Calculated properties

r2SCAN+rVV10 predicts that AlGeSe (space group R-3m) (T = 300 K) has a median v_g of heat-carrying phonons along the direction of lowest κ of 1.4 km/s and a median lifetime of phonons carrying heat along the worst-conducting direction of 130 ps.

r²SCAN gives Pt2BaS4 (space group P2_1/m) (T = 600 K) a median heat-carrier speed in the most thermally conductive direction of 1.5 km/s and a κ-weighted median phonon lifetime for transport along the most conductive direction of 4.0 ps.

r2SCAN+rVV10 gives Ba2Ag2NpS5 (space group C2/m) (at 300 K) a median heat-carrier speed in the most thermally conductive direction of 1.4 km/s and a κ-weighted median phonon lifetime for transport along the most conductive direction of 8.2 ps.

r2SCAN+rVV10 predicts that α-PbO (space group P4/nmm) (at 300 K) has a median heat-carrier speed in the most thermally conductive direction of 1.6 km/s and a κ-weighted median phonon lifetime for transport along the most conductive direction of 15 ps.

r²SCAN gives Cu3Sr2O5 (space group Cmmm) (T = 600 K) a median v_g of heat-carrying phonons along the direction of lowest κ of 2.0 km/s and a median lifetime of phonons carrying heat along the worst-conducting direction of 2.5 ps.

r²SCAN predicts that Bi2TbO4Cl (space group P4/mmm) (T = 600 K) has a median heat-carrier speed in the most thermally conductive direction of 2.0 km/s and a κ-weighted median phonon lifetime for transport along the most conductive direction of 5.7 ps.

r2SCAN+rVV10 gives MgAl2Te4 (space group I-42m) (at 600 K) a median v_g of heat-carrying phonons along the direction of lowest κ of 1.4 km/s and a median lifetime of phonons carrying heat along the worst-conducting direction of 22 ps.

r2SCAN+rVV10 predicts that Ge8Se7S (space group P-1) (T = 600 K) has a median v_g of heat-carrying phonons along the direction of lowest κ of 1.2 km/s and a median lifetime of phonons carrying heat along the worst-conducting direction of 16 ps.

r2SCAN+rVV10 gives 3R-ZrCl2 (T = 600 K) a median heat-carrier speed in the most thermally conductive direction of 2.8 km/s and a κ-weighted median phonon lifetime for transport along the most conductive direction of 8.2 ps.

r2SCAN+rVV10 predicts that In2Mg2Se5 (space group P-3m1) (T = 300 K) has a median heat-carrier speed in the most thermally conductive direction of 1.5 km/s and a κ-weighted median phonon lifetime for transport along the most conductive direction of 16 ps.

r2SCAN+rVV10 gives Mo3WTe2Se2S4 (space group P3m1) (T = 300 K) a median v_g of heat-carrying phonons along the direction of lowest κ of 1.3 km/s and a median lifetime of phonons carrying heat along the worst-conducting direction of 110 ps.

r²SCAN gives CuMgO2 (space group I41/amd) (at 600 K) a median v_g of heat-carrying phonons along the direction of lowest κ of 3.5 km/s and a median lifetime of phonons carrying heat along the worst-conducting direction of 48 ps.

r2SCAN+rVV10 predicts that LaKTe2 (space group R-3m) (T = 300 K) has a median v_g of heat-carrying phonons along the direction of lowest κ of 0.81 km/s and a median lifetime of phonons carrying heat along the worst-conducting direction of 14 ps.

r²SCAN gives AgMnLa2As2O2 (space group P-4m2) (T = 300 K) a median v_g of heat-carrying phonons along the direction of lowest κ of 1.9 km/s and a median lifetime of phonons carrying heat along the worst-conducting direction of 35 ps.

r²SCAN gives AgGa3As2Se2 (space group P-4m2) (at 600 K) a median heat-carrier speed in the most thermally conductive direction of 1.4 km/s and a κ-weighted median phonon lifetime for transport along the most conductive direction of 2.8 ps.

r²SCAN gives CrAuSe4 (space group P2/m) (T = 300 K) a median heat-carrier speed in the most thermally conductive direction of 1.7 km/s and a κ-weighted median phonon lifetime for transport along the most conductive direction of 32 ps.

r²SCAN predicts that GaSr2GeN (space group P2_1/m) (T = 300 K) has a median v_g of heat-carrying phonons along the direction of lowest κ of 1.7 km/s and a median lifetime of phonons carrying heat along the worst-conducting direction of 16 ps.

r²SCAN gives AlBiO3 (space group Pmc2_1) (T = 300 K) a median v_g of heat-carrying phonons along the direction of lowest κ of 2.0 km/s and a median lifetime of phonons carrying heat along the worst-conducting direction of 6.7 ps.

r²SCAN predicts that CdAs2O6 (space group P-31m) (T = 600 K) has a median heat-carrier speed in the most thermally conductive direction of 2.5 km/s and a κ-weighted median phonon lifetime for transport along the most conductive direction of 3.1 ps.

r²SCAN gives CsSbP2O8 (space group P-3) (T = 600 K) a median heat-carrier speed in the most thermally conductive direction of 1.8 km/s and a κ-weighted median phonon lifetime for transport along the most conductive direction of 1.2 ps.

r²SCAN gives CaZrO3 (space group Cmcm) (at 300 K) a median heat-carrier speed in the most thermally conductive direction of 4.2 km/s and a κ-weighted median phonon lifetime for transport along the most conductive direction of 2.8 ps.

r2SCAN+rVV10 gives GdKGeS4 (space group P2_1) (T = 300 K) a median heat-carrier speed in the most thermally conductive direction of 1.8 km/s and a κ-weighted median phonon lifetime for transport along the most conductive direction of 7.7 ps.

r2SCAN+U predicts that AuMnO3 (space group P2_1/m) (T = 300 K) has a median heat-carrier speed in the most thermally conductive direction of 2.3 km/s and a κ-weighted median phonon lifetime for transport along the most conductive direction of 23 ps.

r2SCAN+rVV10 predicts that AlInSe2 (space group I4/mcm) (T = 600 K) has a median heat-carrier speed in the most thermally conductive direction of 2.3 km/s and a κ-weighted median phonon lifetime for transport along the most conductive direction of 1.5 ps.

r2SCAN+U predicts that FeMnSi2O6 (space group C2/c) (T = 600 K) has a median v_g of heat-carrying phonons along the direction of lowest κ of 2.0 km/s and a median lifetime of phonons carrying heat along the worst-conducting direction of 1.9 ps.

r2SCAN+rVV10 predicts that CrP2S6 (space group R3) (at 600 K) has a median v_g of heat-carrying phonons along the direction of lowest κ of 1.6 km/s and a median lifetime of phonons carrying heat along the worst-conducting direction of 14 ps.

r2SCAN+rVV10 predicts that SnPtSe4 (space group C2/m) (T = 600 K) has a median heat-carrier speed in the most thermally conductive direction of 2.1 km/s and a κ-weighted median phonon lifetime for transport along the most conductive direction of 14 ps.

r²SCAN predicts that Pd3Nb2Se8 (space group Pbam) (T = 600 K) has a median v_g of heat-carrying phonons along the direction of lowest κ of 1.2 km/s and a median lifetime of phonons carrying heat along the worst-conducting direction of 37 ps.

r2SCAN+rVV10 gives SmSI (space group R-3m) (T = 300 K) a median heat-carrier speed in the most thermally conductive direction of 1.3 km/s and a κ-weighted median phonon lifetime for transport along the most conductive direction of 12 ps.

r²SCAN predicts that MgGeTeO6 (space group P-31c) (at 600 K) has a median v_g of heat-carrying phonons along the direction of lowest κ of 2.1 km/s and a median lifetime of phonons carrying heat along the worst-conducting direction of 5.5 ps.

r2SCAN+rVV10 gives SnAu2BaS4 (space group C222_1) (T = 600 K) a median heat-carrier speed in the most thermally conductive direction of 1.2 km/s and a κ-weighted median phonon lifetime for transport along the most conductive direction of 6.6 ps.

r2SCAN+rVV10 gives Al2GaTe3 (space group C2/m) (T = 600 K) a median v_g of heat-carrying phonons along the direction of lowest κ of 0.67 km/s and a median lifetime of phonons carrying heat along the worst-conducting direction of 19 ps.